* 4H-SiC [P63mc], Au on C's site, 4H polytype, hexagonal (h) C site, charge +1, no free-carrier scattering, 1e20 defects/cm³, averaged over directions: r2SCAN + T-matrix and Boltzmann transport (remark: this method missed its lab check on dopants that give free carriers; the defect's scattering is probably a little low) κL (300 K, defect IFC perturbation only) 118 W/(m K)
* Ga1 In1 O4 Zn1 [R3m], Al substituting for Ga (AlGa), ordered model, neutral, 1e20 defects/cm³: PBEsol (partly with r2SCAN force constants) + T-matrix and Boltzmann transport (remark: the same calculation in r2SCAN missed its lab check; the real, disordered material conducts heat much less well) lattice thermal conductivity perpendicular to the c axis at 300 K 24.7 W/(m K), lattice thermal conductivity along the c axis at 300 K 18.3 W/(m K)
* C [Fd-3m], H on C's site, neutral, 1 unpaired electron, H relaxed off the site, 1e20 defects/cm³: HSE06 (partly with r2SCAN force constants) + T-matrix and Boltzmann transport (remark: the same calculation in r2SCAN missed its lab check; leaves out scattering by the defect's spin or reorientation; from a small supercell, whose images affect the defect strongly) lattice thermal conductivity κL at 300 K for a boundary mean free path of 20 nm 63.0 W/(m K), lattice thermal conductivity κL at 300 K for a boundary mean free path of 100 nm 167 W/(m K), lattice thermal conductivity κL at 300 K for a boundary mean free path of 1000 nm 351 W/(m K)
* alpha-Al2O3 [R-3c], Si on Al's site, charge +1, no free-carrier scattering, 1e20 defects/cm³: HSE06 (partly with r2SCAN force constants) + T-matrix and Boltzmann transport (remark: the same calculation in r2SCAN missed its lab check on dopants that give free carriers; the defect's scattering is probably a little low) lattice thermal conductivity perpendicular to the c axis at 300 K 35.4 W/(m K), lattice thermal conductivity along the c axis at 300 K 37.1 W/(m K)